Computed values

Compound & Symmetry & Case & observed & Method & Remark & Result \\
\hline
Nb4CrN5 & I4/mmm & (110) surface, 8.6 Å film & - & HSE03 & not the ground state & computed band gap 0.00 eV \\
GaS (gallium(II) sulfide) & - & Fe_Ga in a sheet, substituted fraction x = 1/18 & - & PBE & - & substitutional energy 1.91 eV \\
ordered Mg0.2Cd0.2Zn0.6Se & R3m, rhombohedral & - & - & PBEsol & - & computed band gap 0.91 eV \\
PtS2 (platinum disulfide) & P-3m1, trigonal & - & formation enthalpy = -110.5 kJ/mol, or -0.3818 eV/atom (298 K) & PBE+D3(BJ) & - & formation energy per atom -0.46 eV/atom \\
HfThSi2O8 & I-4m2 & - & - & MACE-MPA-0 (machine-learned potential) & - & VRH shear modulus G 67.85 GPa; modulus of elasticity (Hill average) 180.0 GPa; largest normal-mode wavenumber at the simulation cell's Brillouin-zone center 947.4 cm^-1; ThSiO4–HfSiO4 mixing energy (I41/amd endmembers as reference) 60.58 meV/atom; polycrystalline Poisson's ratio ν (Hill average) 0.326; v_L (polycrystal) 6.290 km/s \\
half-Heusler MnPtSb & - & (1 1 0)-oriented surface, 6.5-Å-thick slab & - & PBEsol & - & net spin moment 1.34 Bohr magnetons per atom \\
La2Rh2Cd & P4/mbm, tetragonal & (1 0 0)-oriented surface, 11.4-Å-thick slab & - & PBEsol & - & electronic DOS in a window of about ±0.2 eV centered on the Fermi energy 0.592 states/eV per atom \\
NiFe & C2/m, monoclinic & - & - & PBE & - & formation energy per atom -0.03 eV/atom \\